DFT results

Task: estimate the r²SCAN+U+rVV10 result for MnCaCsCl5 in C2/c, no. 15.
Answer: Curie Weiss temperature -0.95 K

Task: estimate the DFT-r2SCAN result for Sn3(PO4)F3 in R3.
Answer: mean Bader charge (Sn) 1.55 e, mean Bader charge (P) 3.87 e, mean Bader charge (O) -1.53 e and mean Bader charge (F) -0.80 e

Q: What does r²SCAN+rVV10 give for MnRbPS4 in I4/mcm, no. 140?
A: The volume is 30.1 Å³/atom.

Q: What does r²SCAN+U give for PuInCaBr6 in P-31c, no. 163?
A: The net moment is 0.56 μB/atom.

Task: estimate the DFT-r2SCAN result for TaHf3C4 in R-3m, no. 166.
Answer: shear modulus 212 GPa, Young's modulus 504 GPa, Poisson ratio 0.19, density 13.1 g/cm³, hydrostatic bulk modulus 269 GPa and universal anisotropy index 0.02

Q: What does DFT-r2SCAN give for Bi2ZnS4 in C2/m?
A: The shear modulus is 11.7 GPa, the Young's modulus is 31.3 GPa, the Poisson ratio is 0.33, the density is 6.09 g/cm³, the hydrostatic bulk modulus is 31.1 GPa and the universal anisotropy index is 8.0.

Q: What does DFT-r2SCAN give for Au6PtMg5 in Immm, no. 71?
A: The mean Bader basin volume (Mg) is 5.5 Å³, the mean Bader basin volume (Pt) is 21.5 Å³ and the mean Bader basin volume (Au) is 25.9 Å³.

Task: estimate the DFT-r2SCAN result for Co3CrAs4 in Pm, no. 6.
Answer: bulk modulus 116 GPa

Task: estimate the DFT-r2SCAN result for In4ZnSr5 in P4/mmm, no. 123.
Answer: energy of formation -0.46 eV/atom

Task: estimate the DFT-r2SCAN result for the Mössbauer hyperfine parameters of 121Sb in WSb2O6 in Aea2, no. 41.
Answer: isomer shift against InSb (Sb) -4.93 mm/s, quadrupole coupling (Sb) 16.99 mm/s, field gradient Vzz (Sb) -38.8 ×10²¹ V/m² and field gradient's asymmetry (Sb) 0.53

Q: What does DFT-r2SCAN give for AlIn2RhSc3Ge2 in Amm2, no. 38?
A: The unscreened plasma energy of free electrons is 2.69 eV, the lowest plasmon is 14.75 eV, the sunlight absorbed by an opaque piece is 50 %, the daylight through a 10 nm film is 21 %, the width of hyperbolic range is 0.00 eV and the mean interband ε2 from 800 to 2500 nm is 17.

Task: estimate the r²SCAN+U+rVV10 result for TlFe2Br8 in C2/m.
Answer: gap slope with pressure -19.2 meV/GPa, calculated gap slope with log volume 0.20 eV, calculated least direct gap slope with log volume 0.15 eV, log moment slope with log volume 0.07 and hydrostatic bulk modulus 10.2 GPa

Q: What does DFT-r2SCAN give for SnNi4Y2Ge3 in P-4m2, no. 115?
A: The permittivity at 633 nm (ε1) is -2.1 and the permittivity at 633 nm (ε2) is 13.

Task: estimate the DFT-HSE06 result for cubic AlKO2.
Answer: calculated band gap 4.56 eV

Task: estimate the DFT-r2SCAN result for Mn7Y4Ge6 in Im-3m, no. 229.
Answer: mean Bader charge (Y) 1.57 e, mean Bader charge (Mn) 0.15 e and mean Bader charge (Ge) -1.22 e

Q: What does DFT-r2SCAN give for GaSnF4 in C2/m?
A: The mean electron mass is 0.95 m_e.

Task: estimate the DFT-r2SCAN result for BaCu2As4 in Fddd.
Answer: interband ε2 (3 eV) 12 and interband ε2 (5 eV) 8.4

Q: What does DFT-r2SCAN give for Pd5ScB in P4/mmm, no. 123?
A: The states at the Fermi level per eV per atom of its element (Sc 3d) is 0.44, the states at the Fermi level per eV per atom of its element (Pd 4d) is 0.26 and the states at the Fermi level per eV per atom of its element (B 2p) is 0.25.

Task: estimate the r²SCAN+rVV10 result for SnGe2Te4 in C2/m.
Answer: volume 29.7 Å³/atom

Q: What does DFT-r2SCAN give for LaRhAgSn2 in P4/nmm?
A: The field gradient Vzz (La) is 6.91 ×10²¹ V/m², the field gradient's asymmetry (La) is 0.00, the quadrupole coupling size (La) is 34.4 MHz, the highest NQR line (La) is 7.38 MHz, the field gradient Vzz (Rh) is -0.63 ×10²¹ V/m² and the field gradient's asymmetry (Rh) is 0.00.

Q: What does r²SCAN+rVV10 give for CuSbTe in C2/m, no. 12?
A: The plasma frequency is 1.09 eV, the rms Fermi velocity is 3.71 ×10⁵ m/s, the resistivity times mean free path is 169 ×10⁻¹⁶ Ω m², the lowest plasma frequency is 0.49 eV, the highest plasma frequency is 1.58 eV and the resistivity times mean free path along best axis is 83.6 ×10⁻¹⁶ Ω m².

Task: estimate the DFT-r2SCAN result for AlZn2Fe in I4/mmm, no. 139.
Answer: energy of formation -0.08 eV/atom

Q: What does r²SCAN+rVV10 give for La3Se2S in P-3m1?
A: The shear modulus is 37.0 GPa, the Young's modulus is 96.1 GPa, the Poisson ratio is 0.30, the density is 6.19 g/cm³, the hydrostatic bulk modulus is 79.5 GPa and the universal anisotropy index is 3.3.

Q: What does DFT-r2SCAN give for LaBi3V4O16 in C222?
A: The mean Bader charge (La) is 2.26 e, the mean Bader charge (Bi) is 2.15 e, the mean Bader charge (V) is 2.25 e and the mean Bader charge (O) is -1.11 e.